{"formula": "Mn substitution for Cu at the (101)[010] symmetric tilt GB in CuAl2 (θ phase)", "case": "replacing Cu at the grain-boundary plane, solute density 1/0.92 nm⁻²", "xc": "r2SCAN meta-GGA", "remark": "not checked against measurements; a lower structure of the clean boundary exists", "ΔE_seg from a substitutional site in bulk CuAl2 (negative = attractive) [eV]": 0.05}